Task: estimate the BEEF-vdW on rescaled rev-vdW-DF2 geometries result for Ru_Al in NiAl(110) (Al/Ni-terminated, site depth 2.1 Å) (remark: the same calculation in rev-vdW-DF2 missed its lab check on pure metals).
Answer: ΔE$_{sub}$ (Ru from Ru(s), Al to Al(s)) 1.83 eV and energy of segregation from the corresponding site 4.2 Å deep to this site (negative if favorable) -0.17 eV

Task: estimate the scalar-relativistic ωB97M-V result for an isolated pair of neutral Nb atoms (lowest electronic state found, relative to the separate atoms) (remark: not checked against measurements).
Answer: potential energy of interaction with the atoms 0.7 Å apart 821.8 eV, potential energy of interaction with the atoms 0.8 Å apart 502.6 eV, potential energy of interaction with the atoms 0.9 Å apart 304.0 eV, potential energy of interaction with the atoms 1 Å apart 182.1 eV, potential energy of interaction with the atoms 1.1 Å apart 108.7 eV and potential energy of interaction with the atoms 1.2 Å apart 64.11 eV

Task: estimate the r²SCAN ΔSCF result for a Ti atom (bonded to 1 O at 1.96 Å and 5 N at 2.07 to 2.16 Å; 2.0 Å from the defect's centre; in the electrode's outer plane) at an O vacancy (2.0 Å into the monoclinic HfO2(010) from the electrode's outer plane) in a stack of monoclinic HfO2(010) between TiN(001) electrodes with 3.7 more O per nm² (remark: atoms' shifts narrowly missed their lab check; one small model of the interface; includes a wider rearrangement of the stack; atoms move off their sites; the defect has rebonded away from its first site).
Answer: Ti 2p BE shift vs. the same atom without the defect -0.20 eV

Task: estimate the HSE06 on r²SCAN geometries result for F-43m GaAs containing 6.9×10²⁰ cm⁻³ of Ge_As defects (3.12% of As sites) (periodic array of neutral dopants, at the undoped r2SCAN lattice, no spin-orbit coupling) (remark: this method missed its lab check).
Answer: calculated band gap change of the undoped host at the same hole concentration in a jellium background -0.017 eV, absorption-edge blueshift for the pristine host with as many holes and a uniform compensating background 0.424 eV, hole optical effective mass (undoped host, same hole concentration, jellium background) 0.401 m_0 and unscreened plasma energy E$_p$ of the host crystal with the same hole density compensated by jellium instead of dopant ions 1.54 eV

Task: estimate the r²SCAN+rVV10 result for a C atom (in C2H6Al; bonded to 3 H and Al; one of 2 alike) of reacted AlMe3 (split into C2H6AlCl (with Cl from the slab, with no bond to the surface) and CH3 (on Si)) on Cl-terminated Si(111) (one Cl per top-layer Si atom) (coverage 0.87 per nm²) (remark: other products may be lower).
Answer: min. C-H bond distance 1.09 angstrom, largest bonded C–H distance 1.10 angstrom, internuclear distance of the carbon-aluminum bond 1.94 angstrom and vertical offset Δz from the highest non-H atom of the pre-adsorption surface 3.0 angstrom

Q: What does DFT (r2SCAN) give for an O vacancy holding one H (charge 0; as H on metal; the missing O was bonded to 2 Ga and 1 Zn; nearest metals Ga at 1.9 Å, Ga at 2.0 Å, Zn at 2.3 Å, Ga at 3.2 Å and Ga at 3.3 Å) in amorphous gallium zinc oxide with an atomic Ga:Zn ratio of 5:1 (remark: not checked against measurements; a learned potential made the glass; it may ionize in a larger cell; this form is never the stable one in HSE06)?
A: The standard deviation of the complete electron paramagnetic resonance line shape from hyperfine coupling to indium, gallium and hydrogen nuclei is 191.3 mT, the rms width of the whole ESR spectrum from In, Ga and H hyperfine coupling with the dominant nucleus omitted is 3.2 mT and the spin PR (fraction of the ~170-atom supercell) is 0.018.

Task: estimate the DFT (r2SCAN) result for Al migration by the vacancy mechanism in Mo2N (space group I41/amd) (on Mo's site, paired with a vacancy of Mo) (remark: not checked against measurements; the host's order may not be its lowest; the perfect host can distort, which makes this less sure; activation energies built on it missed their lab check).
Answer: E$_m$ along [010] 2.79 eV, upper bound on the 3D migration barrier 2.80 eV and highest saddle-point energy for solute jumps, relative to the most stable solute–vacancy pair 0.94 eV

Q: What does optB86b-vdW on r²SCAN geometries give for a neutral tantalum monovacancy (V$_\text{Ta}$) in tantalum disilicide (space group P6$_2$22) (rich limits set by the pure elements or spontaneous vacancies, ignoring other compounds) (remark: not checked against measurements)?
A: The formation energy under Ta-rich conditions is 3.09 eV and the formation energy under Si-rich conditions is 1.73 eV.

Q: What does LAK on r²SCAN geometries give for an In atom (neighbours O at 2.03, 2.13, 2.17, 2.22 and 2.35 Å; nearest metal Zn at 2.85 Å; 4.92 Å from the defect) at an O vacancy (charge +1; the missing O was bonded to 2 In and 2 Zn; nearest metals In at 2.0 Å, Zn at 2.1 Å, In at 2.2 Å, Zn at 2.9 Å and Zn at 3.5 Å) in amorphous indium zinc oxide with an atomic In:Zn ratio of 1:2 (remark: a learned potential made the glass; it may ionize in a larger cell; this form is never the stable one in HSE06)?
A: The local s spin magnetization inside the PAW sphere is 0.003 electrons, the p-orbital spin population in the atom's PAW sphere is 0.001 electrons and the local d spin magnetization in the PAW sphere is 0.001 electrons.

Q: What does DFT (r2SCAN) give for Al substituting for Si at the Σ5 (310)[001] symmetric tilt grain boundary in fluorite CoSi2 (substituting for Si 0.2 Å from the boundary plane, one solute atom per 0.89 nm²) (remark: not checked against measurements)?
A: The bulk-to-segregation-site energy difference for the solute, substitutional in bulk CoSi$_2$ as reference (negative = exothermic segregation) is -0.43 eV.

Q: What does B2GP-PLYP-D3(BJ)//ωB97X-D3(BJ) give for the gas-phase dissociation mmp → CH3OCH2C(CH3)2 + O (parent molecule: 1-methoxy-2-methyl-2-propoxyl radical) (remark: not checked against measurements)?
A: The ΔE$_{diss}$(0 K) is 3.82 eV.

Task: estimate the ωB97M-V//ωB97X-D3(BJ) result for gaseous TaCl3(OtBu) (name: (tert-butoxo)trichlorotantalum) (remark: spin-contaminated).
Answer: proportion of Ta 5d character in the extra electron's orbital in the optimised anion structure 71 %, proportion of Ta 6s character in the extra electron's orbital in the optimised anion structure 26 % and root-mean-square radius of the excess electron's orbital at the optimized anion geometry 1.6 angstrom

Q: What does HSE06 + Boltzmann transport with a constant mean free path give for Al$_3$Ni$_2$Y (space group P6/mmm) (r2SCAN structure) (remark: not checked against measurements)?
A: The orbital contribution to the transverse MR ratio (3-axis avg., B·λ = 100 T·nm) is 5.7 %, the orbital contribution to the transverse MR ratio (3-axis avg., B·λ = 1000 T·nm) is 96 %, the longitudinal orbital magnetoresistance Δρ/ρ at Bℓ = 100 T nm, averaged over three axes is 2.5 % and the longitudinal orbital magnetoresistance Δρ/ρ at Bℓ = 1000 T nm, averaged over three axes is 28 %.

Q: What does rev-vdW-DF2//PBE0-D3(BJ) give for the gas-phase reaction Al(CH3)BrCl → AlCl + CH3Br (remark: not checked against measurements)?
A: The ΔH$_r$(T = 298 K) is 257.9 kJ mol⁻¹.

Q: What does DFT (r2SCAN) give for a pair made of carbon incorporated on the oxygen sublattice and zirconium incorporated on the hafnium sublattice (C$_\text{O}$–Zr$_\text{Hf}$) in monoclinic hafnium oxide (space group P2$_1$/c) (charge +4, at a 3-fold site of O, C1 symmetry, local vibrational mode: the 2nd highest of 3, mainly a stretch of O-C) (remark: its lab check passed, but had no case like this)?
A: The harmonic vibrational frequency is 1184 cm⁻¹, the ω$_{harm}$ (¹²C → ¹³C at the defect's C) is 1153 cm⁻¹ and the ω$_{harm}$ (¹⁶O→¹⁸O, one O at 1.32 Å from defect C) is 1166 cm⁻¹.

Q: What does r²SCAN+rVV10 give for polar orthorhombic (Pca21) Hf$_{0.5}$Zr$_{0.5}$O$_2$ with Cd on 6.25% of the cation sites and compensating vacancies on 3.12% of the O sites (stress-free, one quasi-random Hf15Zr15Cd2O62 cell, uniform polarization reversal through the tetragonal structure) (remark: this method missed its lab check; real films switch at far lower fields)?
A: The E$_c$,int from the path's maximum slope, forward direction is 10.4 MV/cm and the intrinsic coercive field from the maximum slope of the switching path, backward is 5.6 MV/cm.

Task: estimate the r²SCAN + T-matrix and Boltzmann transport result for zirconium incorporated on the zinc sublattice (Zr$_\text{Zn}$) in indium gallium zinc oxide (space group R3m) (ordered model, charge +2, no free-carrier scattering, averaged over directions) (remark: this method missed its lab check on dopants that give free carriers; the defect's scattering is probably a little low; the real, disordered material conducts heat much less well).
Answer: k$_L$ (300 K, defect conc. 1e17 cm⁻³) 24.8 W/(m·K), lattice thermal conductivity (LTC) with 1 × 10^18 defects/cm^3 at T = 300 K 24.7 W/(m·K), lattice thermal conductivity at 300 K for a defect concentration of 1 × 10¹⁹ cm⁻³ 24.4 W/(m·K), phononic thermal conductivity at 300 K with 1 × 10²⁰ defects per cubic centimeter 21.9 W/(m·K) and phononic thermal conductivity at 300 K with 1 × 10²¹ defects per cubic centimetre 14.1 W/(m·K)

Q: What does a mean-field microkinetic model on r²SCAN+rVV10//rev-vdW-DF2 (worse than guessing on published processes) give for thermal ALD of Ir on Ir(111) from IrH(PF3)4, then (CH3)2NNH2 (doses: 10 Pa for 2 s then 100 Pa for 10 s, with 5 s purges) (remark: this model missed its lab check; self-limited growth; the precursor alone deposits more if its residues can form a compound; growth that counts as self-limited may still rise with the dose)?
A: The net Ir atom uptake per ALD cycle at 400 °C is 0.46 atoms/nm².

Task: estimate the rev-vdW-DF2 result for the SiH$_2$Cl* ⟶ SiHCl* + H* dissociation on the mixed Ru/Si-terminated (110) facet of RuSi (CsCl type) (remark: not checked against measurements).
Answer: ΔE$_{rxn}$ (species adsorbed separately) 0.22 eV

Task: estimate the hybrid DFT (HSE06) result for migration of the boron interstitial in monoclinic zirconia (path: the lowest for long-range travel along one line, charge +3) (remark: a rival form or path lies close; not checked against measurements).
Answer: migration volume ΔV$_m$ = ∂E$_m$/∂P -5.7 Å3, biaxial strain sensitivity of the activation energy for migration, (001) plane, tension positive -114 meV/% and strain derivative of the migration barrier for uniaxial stress along [100] (tensile strain positive) 44 meV/%

Q: What does rev-vdW-DF2 give for the dissociation of adsorbed Al(CH$_3$CH(CH$_2$)CH$_3$)3 into adsorbed Al(CH$_3$CH(CH$_2$)CH$_3$)2 and CH$_3$CH(CH$_2$)CH$_3$ on Al/Ir-terminated IrAl(110) (remark: this method puts whole depositions too far uphill)?
A: The ΔE$_{rxn}$ (species adsorbed separately) is -1.04 eV.

Q: What does DFT (r2SCAN) give for tin incorporated on the copper sublattice (Sn$_\text{Cu}$) in copper dialuminide (space group I4/mcm) (remark: not checked against measurements)?
A: The dissolution energy of Sn with elemental bulk Sn and Cu as reference states is 2.24 eV.

Q: What does HSE06-D3//r²SCAN+rVV10 give for (benzene)(1,3-cyclohexadiene)ruthenium adsorbed on bare monoclinic WO3(001) (coverage 0.92 per nm², intact) (remark: not checked against measurements; its spin isn't that in which it was relaxed; the program warned about an electronic state; the gap nearly closes, so it's sensitive to the cell and method)?
A: The E$_{ads}$ (negative for stable adsorption) is -1.38 eV.

Q: What does r²SCAN+rVV10 give for a Cl atom (bonded to Hf) of intact adsorbed HfCl4 on bare C54-TiSi2(001) (coverage 0.64 per nm²) (remark: the thin slab distorts; the surface is metastable, as it has a lower form; partly dissociated, with a bond stretched by over 18%)?
A: The internuclear distance of the chlorine-hafnium bond is 2.38 angstrom and the vertical offset Δz from the highest non-H atom of the pre-adsorption surface is 3.5 angstrom.

Q: What does r²SCAN+rVV10 give for (001)-oriented polar orthorhombic Hf$_{0.5}$Zr$_{0.5}$O$_2$ (space group Pca2_1) between short-circuited vanadium-terminated VN(111) electrodes (8 cation planes thick, ordered alloy, rock-salt VN strained to fit the film, abrupt single-domain model, polarization counted from cubic fluorite, planes counted from the interface that the polarization points away from) (remark: not checked against measurements)?
A: The DOS(E$_F$) of cation plane 7 is 0.0080 per eV per cation and the DOS(E$_F$) of cation plane 8 is 0.14 per eV per cation.

Q: What does DD-PBE0 on HSE06 geometries give for interstitial Al in α-Al2O3 (space group R-3c) (charge -2, spin 1/2, about C3 symmetry) (remark: the state is in doubt)?
A: The total spin-up minus spin-down population of the Al atoms is 0.67 electrons and the total spin-up minus spin-down population of the O atoms is 0.33 electrons.

Q: What does DFT (r2SCAN) give for halite-structured GaN with a cation-site Mg occupancy of 12.5% and compensating nitrogen vacancies making up 4.17% of the N sublattice (stress-free, one quasi-random Ga42Mg6N46 cell) (remark: the same calculation in HSE06 missed its lab check)?
A: The calculated E$_g$ (counting any defect levels) is 1.33 eV.

Q: What does DFT-PBEsol give for the (30$\bar{3}$7) symmetric tilt boundary about the [1$\bar{2}$10] axis in hexagonal close-packed Ru (remark: the same calculation in r2SCAN missed its lab check)?
A: The σ$_{GB}$ (grain boundary energy) is 1.659 J/m^2.

Task: estimate the RPBE ΔSCF on r²SCAN+rVV10 geometries result for an F atom (in F3Ge; bonded to Ge) of reacted GeF4 (split into F3Ge (on Cu) and F (on Cu)) on bare Cu(111) slab (coverage 1.14 per nm²) (remark: its lab check passed, but had no case like this; other products may be lower).
Answer: fluorine 1s electron binding energy below the Fermi level after calibration against a single experimental peak 684.27 eV

Q: What does LC-ωPBE-D3(BJ)/SMD//B3LYP-D4 give for the aqueous reaction HF + H16Ge10O2 (SMILES [OH][Ge]1([OH])[GeH]2[GeH2][GeH]3[GeH2][GeH]([GeH2]2)[GeH2][GeH]1[GeH2]3) → H17FGe10O2 (SMILES [OH][Ge]([OH])([F])[GeH]1[GeH2][GeH]2[GeH2][GeH2][GeH2][GeH]([GeH2]2)[GeH2]1) (undissociated molecules at 1 mol/L in pure water, no explicit solvent) (remark: checked against only a few measurements; the continuum hydrates HF too weakly)?
A: The Gibbs free energy of reaction at 25 °C is -5.5 kJ mol⁻¹.

Task: estimate the r²SCAN+rVV10 result for Ir_4/IrO$_2$(110) (clean surface) (lowest form found, unreacted with the surface) (remark: this method missed its lab check; may include a change of the surface itself; the thin slab distorts).
Answer: energy released per atom when isolated adatoms aggregate into the cluster (positive if exothermic) 1.57 eV, adatom detachment energy (one atom, final state an isolated adatom) 2.75 eV, per-atom energy with the bulk metal as zero 1.61 eV, per-atom atomization energy of the supported cluster, to free atoms and the bare surface 5.97 eV and energy cost of dividing into two surface-bound clusters with 2 and 2 atoms 2.31 eV

Q: What does ωB97M-V//ωB97X-D3(BJ) give for MoO$_2$Br$_2$ + H$_2$O$_2$ → MoO$_2$(OOH)Br + HBr (gas-phase protonolysis) (remark: this method missed its lab check on activation energies)?
A: The enthalpy barrier at 298 K with respect to the free reactants on the singlet potential energy surface is 40.4 kJ mol⁻¹.